DFT results

Q: What does ωB97M-V//ωB97X-D3(BJ) give for gaseous Si(OMe)2(OtBu) (name: (tert-butoxo)dimethoxosilicon)?
A: The Si 3p character of the excess-electron orbital in the relaxed anion is 37 %, the Si 3s character of the excess-electron orbital in the relaxed anion is 29 %, the O 2p character of the excess-electron orbital in the relaxed anion is 21 %, the C 2p character of the excess-electron orbital in the relaxed anion is 6 % and the root-mean-square orbital radius r_rms of the excess electron (relaxed anion) is 1.8 Å.

Q: What does PBEsol (partly with r2SCAN force constants) + T-matrix and Boltzmann transport give for substitutional Bi in C (Fd-3m, #227) (charge +1, no free-carrier scattering) (remark: the same calculation in r2SCAN missed its lab check on dopants that give free carriers; rough, as it's largely extrapolated to long waves; from a small supercell, whose images affect the defect strongly)?
A: The κph (T = 300 K, n_def = 1 × 10²¹ cm⁻³) is 78.8 W m-1 K-1.

Q: What does r2SCAN give for F trapped at a vacancy of Si in RuSi (Pm-3m, #221) (remark: not checked against measurements)?
A: The log₁₀ cv for 50% F trapping at 100 °C (cv in vacancies per host atom) is -37.5, the log₁₀ cv for 50% F trapping at 400 °C (cv in vacancies per host atom) is -21.0 and the log₁₀ cv for 50% F trapping at 800 °C (cv in vacancies per host atom) is -13.3.

Q: What does r2SCAN+rVV10 give for the reaction OH* + N2H4 → NHNH2* + H2O (surface group's replacement) on amorphous InGaZnO4 with 6.9 OH per nm² (1.16 nm² cell) (remark: not checked against measurements; a higher saddle may lie on the way; one patch of a glass that a learned potential made; the barrier may be largely the molecule's release from another site)?
A: The E(TS) − E(adsorbed reactants) is 1.06 eV, the relative energy of the TS (separated reactants = 0) is -0.39 eV, the reverse activation barrier Ea,r with respect to the adsorbed products is 0.82 eV and the effective activation barrier E_eff (maximum height of any state above any preceding state, desorption included) is 1.24 eV.

Task: estimate the r2SCAN on r2SCAN+rVV10 geometries result for a surface Ru atom (bonded to 9 Ru, and to C of the adsorbate; 1.2 Å below the adsorbate-free surface's top heavy atom) beside the adsorbed product of the step Pt(MeCp)Me3 → C9H15Pt* + H* (Pt(MeCp)Me3 dissociates at a C-H bond of the ring's methyl) on Ru(0001) with a quarter monolayer of atomic oxygen adsorbed at hcp hollows in a (2×2) arrangement (coverage 0.99 per nm²) (remark: the product may have lower forms).
Answer: net Bader charge of the ruthenium atom in the ground state 0.07 e and Bader charge of Ru with the core hole (hole charge included) -0.21 e

Task: estimate the transition-state theory on rev-vdW-DF2//r2SCAN+rVV10 result for the etch step (*O)2SiF2 + HBr(g) → (*O)SiBrF2 + *OH (HBr breaking the Si-O back bond) on hydroxylated α-quartz SiO2(0001) (9.7 geminal silanols/nm²) (1.44 nm² cell) (remark: r2SCAN+rVV10 missed its lab check on barriers).
Answer: log10 of the reaction rate per free site in s⁻¹ from the gas phase at 1 Torr and 25 °C -21.5, log10 of the reaction rate per free site in s⁻¹ from the gas phase at 1 Torr and 250 °C -11.6, log10 of the reaction rate per free site in s⁻¹ from the gas phase at 1 Torr and 600 °C -6.2, base-10 logarithm of the first-order rate constant in s⁻¹ for reaction of the adsorbed reactant at 25 °C -19.1, base-10 logarithm of the first-order rate constant in s⁻¹ for reaction of the adsorbed reactant at 250 °C -5.9 and base-10 logarithm of the first-order rate constant in s⁻¹ for reaction of the adsorbed reactant at 600 °C 1.1

Task: estimate the HSE06 result for Mg at the Li position in ferroelectric LiTaO3 (R3c, #161) (with the pure elements as reservoirs) (remark: not checked against measurements).
Answer: defect formation enthalpy with the Fermi energy at midgap -1.75 eV, defect charge state q (EF at midgap) 1 e, defect formation energy at the valence band maximum (q = +1) -4.49 eV and defect formation energy at the valence band maximum (q = 0) 0.76 eV

Q: What does LAK on r2SCAN geometries give for an In atom (bonded to 6 O; 3.61 Å from the defect) at interstitial H (charge -1; as H on metal; nearest metals In at 1.8 Å, In at 2.0 Å, Zn at 3.0 Å, Zn at 3.0 Å and Zn at 3.2 Å) in amorphous In-Ga-Zn-O (In:Ga:Zn = 1:1:4) (remark: such values missed their lab check, which had only other elements; a learned potential made the glass; usually not the lowest form at this charge; includes a lasting rearrangement of the glass)?
A: The ¹¹⁵In quadrupolar coupling constant C_Q is 263 MHz.

Task: estimate the ωB97M-V/SMD//B3LYP-D4 result for the aqueous cleavage of the Si-O bond of Si(CH2Cl)(OH)2-OSiH3 (a cluster model of a low-k film or a silane's monolayer) by OH⁻ (3 further explicit waters, etchant at 1 mol/L, associative path) (remark: this method missed its lab check).
Answer: ΔG‡ at 25 °C (maximum rise in G from the reactants or any prior minimum) 54.0 kJ mol⁻¹, per-bond log10 TST rate (rate in s⁻¹) for 1 M etchant at T = 25 °C 3.3 and log_10 of the per-bond second-order Eyring rate constant (M⁻¹ s⁻¹) at 25 °C in the dilute limit 5.6

Q: What does r2SCAN-D4//PBE0-D3(BJ) give for the gas-phase reaction CrI2 → CrI + I?
A: The bond dissociation enthalpy at 298 K is 240.7 kJ mol⁻¹.

Task: estimate the PBEsol on r2SCAN geometries result for an extra Al atom in hydrogenated amorphous silicon, with 10% H (charge +1, Fermi level at mid-gap, mean over cells' lowest sites) (remark: not checked against measurements; a learned potential made the glass; the glass settled further in some cells; this method may prefer other sites).
Answer: solution energy referenced to bulk Al -0.07 eV and solution energy referenced to the isolated Al atom -3.88 eV

Q: What does r2SCAN give for an O atom (bonded to 2 In, 1 Ga and 1 Zn; 3.59 Å from the defect) at interstitial H (charge +1; as a hydroxyl; nearest metals Ga at 2.4 Å, In at 2.6 Å, In at 2.6 Å, In at 2.9 Å and Ga at 3.2 Å) in amorphous In-Ga-Zn oxide (In:Ga:Zn = 4:1:1) (remark: not checked against measurements; a learned potential made the glass; without the cell's charged background, about 0.2 eV higher per unit of positive charge; with the core hole its sign may differ)?
A: The O 1s binding energy shift without final-state effects, relative to the O average in the defect-free film is 0.13 eV and the initial-state ΔBE(O 1s) vs. the same atom without the defect is 0.20 eV.

Q: What does RPBE//r2SCAN+rVV10 give for the reaction N-H* + Hf(NMe2)4 → N-Hf(NMe2)3* + HNMe2 (first ligand exchange) on (0001) surface of β-Si3N4 covered by 6.0 NH2 and 6.0 NH per nm² (1.50 nm² cell) (remark: not checked against measurements)?
A: The adsorption energy before reaction (negative if bound) is 0.59 eV, the reaction energy with both reactants and products at infinite separation is 0.68 eV, the E(adsorbed products) − E(separated reactants), before desorption is 1.56 eV and the product desorption energy is -0.88 eV.

Task: estimate the LAK result for Ca2Zn3Sn6 (Cmcm) (r2SCAN structure, axes c < a < b).
Answer: G/A (ballistic) across (001) 0.244 ×10¹⁵ S/m², G/A (ballistic) across (100) 0.237 ×10¹⁵ S/m², G/A (ballistic) across (010) 0.159 ×10¹⁵ S/m², G/A (ballistic) across (110) 0.237 ×10¹⁵ S/m², G/A (ballistic) across (101) 0.241 ×10¹⁵ S/m² and G/A (ballistic) across (011) 0.242 ×10¹⁵ S/m²

Task: estimate the ωB97M-V with measured sublimation enthalpies and rev-vdW-DF2's formation energy of the solid result for the reaction Co(CH2CHCH2)(CO)3(g) + Al(CH3)3(g) → CoAl(s) + 3 C2H2(g) + 3 CO(g) + 4 H2(g) (remark: this method missed its lab check).
Answer: ΔH_rxn(298 K) 6.39 eV

Q: What does ωB97X-D3(BJ) give for gaseous SbClBr⁻ (triplet, anion of: bromochloroantimony) (remark: a ground state's spin is unsure)?
A: The net Hirshfeld charge on the Sb atom is -0.01 e, the net Hirshfeld charge on the Cl atom is -0.48 e, the net Hirshfeld charge on the Br atom is -0.51 e, the spin population (Hirshfeld) of the antimony atom is 1.78, the spin population (Hirshfeld) of the chlorine atom is 0.11 and the spin population (Hirshfeld) of the bromine atom is 0.11.

Task: estimate the LAK on r2SCAN geometries result for an O atom (bonded to 1 In and 3 Zn; 3.22 Å from the defect) at an O vacancy holding one H (charge +1; as H on metal; the missing O was bonded to 1 In, 1 Ga and 1 Zn; nearest metals Ga at 1.8 Å, In at 2.0 Å, Zn at 2.8 Å, In at 3.4 Å and Zn at 3.7 Å) in amorphous In-Ga-Zn-O (In:Ga:Zn = 5:1:6) (remark: such values missed their lab check; a learned potential made the glass).
Answer: C_Q(¹⁷O) -2.37 MHz

Task: estimate the PBEsol ΔSCF on r2SCAN+rVV10 geometries result for a C atom (bonded to 2 H, O and C) of intact adsorbed EtOH on bare Si(100) slab with p(2×2) dimer buckling (coverage 0.85 per nm²) (remark: not checked against measurements; less sure, as electrons probably drifted into a level that the hole pulls down).
Answer: core-level C 1s binding-energy shift (relative to C bonded to 2 H, O and C in gaseous EtOH) -0.20 eV

Q: What does PBEsol on rescaled r2SCAN geometries give for IrSi (Pnma, #62) (remark: not checked against measurements)?
A: The area-normalised bulk conductance in the ballistic limit ([001] direction, 300 K) is 0.330 ×10¹⁵ S/m².

Task: estimate the rev-vdW-DF2 result for NH3(ads) → NH2(ads) + H(ads) on Al-terminated RuAl(100) (remark: not checked against measurements).
Answer: reaction energy for separately adsorbed reactants and products -0.37 eV

Task: estimate the PBEsol result for polar orthorhombic (Pca21) HfO2 ((001) film at +2% biaxial strain, uniform polarization reversal with oxygen crossing the cation planes, through Pbcm) (remark: the same calculation in r2SCAN+rVV10 missed its lab check; real films switch at far lower fields).
Answer: intrinsic Ec from the steepest slope of the path (forward) 17.0 MV/cm and ideal coercive field from the steepest point of the switching energy profile, backward 16.9 MV/cm

Task: estimate the RPBE ΔSCF on r2SCAN+rVV10 geometries result for a Cl atom (bonded to Si; one of 2 alike) of intact adsorbed SiCl2 on bare, unpassivated (110) NiAl (coverage 1.08 per nm²) (remark: its lab check passed, but had no case like this).
Answer: EB(Cl 2p3/2) (EF = 0, calibrated to one experimental line) 198.93 eV

Task: estimate the HISS result for O-site vacancy in amorphous quaternary In–Ga–Zn–O, In:Ga:Zn = 3:1:1 (168-atom sample no. 7) (remark: a learned potential made the glass; not checked against measurements; corrected for the glass's own relaxation).
Answer: percolation threshold energy for long-range hopping above the most stable site, charge state +2 1.11 eV

Q: What does DD-r2SCAN give for Ti at the Ga position paired with C at the O position in β-Ga2O3 (in its lowest form at each charge) (remark: the pair may not be bound; not checked against measurements)?
A: The lowest principal value of the defect elastic dipole, q = +3, Fermi energy at the valence-band maximum (expansion positive) is 1.3 eV, the intermediate principal value of the force dipole tensor (elastic dipole, positive for dilation of the crystal) in the +3 charge state, EF at the valence band top is 11.7 eV and the maximum eigenvalue of the elastic dipole tensor Pij for q = +3 and EF = E_VBM (positive = expansive) is 21.4 eV.

Q: What does B2GP-PLYP-D3(BJ)//ωB97X-D3(BJ) give for Br⁻ production by DEA to gas-phase SnBrI3 with SnI3 as the neutral fragment (remark: not checked against measurements)?
A: The 0 K thermochemical limit for the reaction is -0.39 eV.

Q: What does ωB97M-V//ωB97X-D3(BJ) give for the gas-phase release of a singly charged chlorine cation from CHCl⁺ to form CH (remark: not checked against measurements)?
A: The dissociation energy at 0 K is 7.94 eV.

Task: estimate the PBEsol ΔSCF on r2SCAN+rVV10 geometries result for a C atom (bonded to 3 H and Hf) of intact adsorbed HfCp2Me2 on Mo(110), with half a layer of O in threefold hollows (2×1) (coverage 0.89 per nm²) (remark: not checked against measurements; at best metastable, as a reacted form is lower; the hole is probably overscreened in this small cell).
Answer: core-level C 1s binding-energy shift (relative to C bonded to 3 H and Hf in gaseous HfCp2Me2, after adding the adsorbate-free surface's work function) 0.23 eV

Task: estimate the r2SCAN with HSE06 band edges result for interstitial Cr in tetragonal perovskite BaTiO3 (with the pure elements as reservoirs) (remark: the perfect host is probably unstable at 0 K; a lower state may be missing; not checked against measurements).
Answer: defect formation enthalpy with the Fermi energy at midgap 0.38 eV and defect charge state q (EF at midgap) 2 e

Task: estimate the r2SCAN result for N_O in amorphous In-Zn oxide (In:Zn = 5:1) (at an O site originally bonded to Zn at 1.87 Å, Zn at 1.91 Å, In at 2.03 Å) (remark: a learned potential made the glass; not checked against measurements, and a related check on crystals missed; a single hole may be bound too weakly; one site in one model; in a larger cell the conduction band may take its electrons).
Answer: effective two-electron correlation energy (U_eff) 0.48 eV

Task: estimate the HSE06 on r2SCAN geometries result for a Ga atom (bonded to 5 O at 1.82 to 2.14 Å) in amorphous In-Ga-Zn-O (In:Ga:Zn = 1:2:1) (defect-free, quenched sample 3) (remark: such values missed their lab check; a learned potential made the glass).
Answer: ⁷¹Ga quadrupole coupling constant (C_Q) -26.7 MHz

Q: What does PBEsol ΔSCF on r2SCAN+rVV10 geometries give for an O atom (bonded to 2 H, and to Mg of the surface; donating an H bond to O) of intact adsorbed H2O on bare, unpassivated (100) MgO (coverage 0.71 per nm²) (remark: not checked against measurements)?
A: The O 1s binding energy shift relative to O bonded to 2 H in gas-phase H2O is -2.07 eV.

Task: estimate the scalar-relativistic ωB97M-V result for a pair of neutral Li and Mg atoms in vacuum (lowest electronic state found, classical scattering by the repulsive part of the potential, by centre-of-mass energy) (remark: not checked against measurements).
Answer: transport cross section at 100 eV 1.31 Å², transport cross section at 300 eV 0.593 Å², transport cross section at 1000 eV 0.184 Å² and transport cross section at 3000 eV 0.0558 Å²